formula & symmetry & theory & remark & shear modulus (Hill average) [GPa] & Young's modulus (Hill average) [GPa] & elastic constant C11 [GPa] & elastic constant C12 [GPa] & elastic constant C13 [GPa] & elastic constant C33 [GPa] \\
\hline
Co4 Mn3 Si1 & No. 123 & SevenNet-l3i5 (machine-learned potential) & doubtful: it relaxed to a cell whose proportions differ from the given one's by over 8% & 76.05 & 197.2 & 243.8 & 71.13 & 167.1 & 216.5 \\
In3 Na1 P2 Te2 & No. 115 & SevenNet-l3i5 (machine-learned potential) & doubtful: the cell is unstable against strain in DFT & 9.69 & 26.47 & 62.64 & 15.79 & 22.28 & 49.50 \\